DFT results

## ordered Sn<sub>0.75</sub>Si<sub>0.75</sub>Ge<sub>0.5</sub>C in Cm, #8
PET-OMAD-S (machine-learned potential) results
lowest zone-center optical phonon frequency (negative if imaginary): 19.80 1/cm

## HfTaV4 in R-3m
PET-MAD-S 1.6 (machine-learned potential) results
C44: 54.78 GPa

## Co<sub>3</sub>RuSi<sub>8</sub> in Cmmm, #65, biaxial ε<sub>∥</sub> = -0.75%, (001) plane
MACE-MPA-0 (machine-learned potential) results
strain-induced change in total energy: 1.169 meV atom⁻¹
mean in-plane stress σ<sub>∥</sub> (positive = tensile): -1.881 GPa

## Al<sub>8</sub>Zr in I4/mmm, #139
PET-OMat-S (machine-learned potential) results
lowest zone-center optical phonon frequency (negative if imaginary): 105.9 1/cm

## Mg<sub>5</sub>Zn in P2/m, #10
PBEsol results
volume: 21 A^3/atom

## N<sub>4</sub>PbSi<sub>2</sub> in I-42d, #122
SevenNet-0 (machine-learned potential) results
lowest zone-center optical phonon frequency (negative if imaginary): 93.81 1/cm

## F<sub>4</sub>LiV in I4<sub>1</sub>md, #109, biaxial ε<sub>∥</sub> = +2.4%, (100) plane
PBE results
remark: doubtful
average DOS within approximately ±0.4 eV of the Fermi level: 0.501 states/eV per atom
spin polarization near E<sub>F</sub>: 100 %

## O<sub>3</sub>Se<sub>3</sub>W<sub>2</sub> in Cmm2, #35, under an applied pressure of 2 GPa
r²SCAN+D3(BJ)-ATM results
theoretical bandgap: 0.0 eV

## ordered Si<sub>0.5</sub>Ge<sub>0.5</sub> in I-4m2, #119, biaxial ε<sub>∥</sub> = -1.6%, (001) plane
PET-OMAD-S (machine-learned potential) results
lowest zone-center optical phonon frequency (negative if imaginary): 79.46 1/cm

## CdS in P63mc, at 1.5 GPa
PBE results
m<sub>h</sub>* (harmonic average over directions): 0.313 m₀
lab value: CdS (wurtzite, P63mc) at ambient pressure: hole mass 0.8 m_e

## KCdSb in P4/nmm, -3% biaxial strain in the (001) plane, other dimensions held
r2SCAN results
remark: without LO-TO splitting
highest optical phonon frequency at Γ: 157 1/cm

## GeSiW in Amm2, #38, ε_[010] = +2%, uniaxial
AM05 results
remark: doubtful
average DOS within approximately ±0.4 eV of the Fermi level: 0.176 states/eV per atom

## HfO<sub>4</sub>V in Pmc2<sub>1</sub>, #26, ε_[001] = +0.5%, uniaxial
r2SCAN results
total magnetic moment per atom: 0.2 Bohr magnetons per atom

## HfWTi2O8 in Pmm2
PBEsol results
volume: 17 A^3/atom

## CPbSSi, two-dimensional (2D) nanosheet
HSE06 results
remark: doubtful
ionization energy: 4.8 eV

## Fe<sub>2</sub>MnNi<sub>9</sub> in Cmmm, #65, biaxial ε<sub>∥</sub> = -0.8%, (001) plane
MACE-MPA-0 (machine-learned potential) results
volume: 11 A^3/atom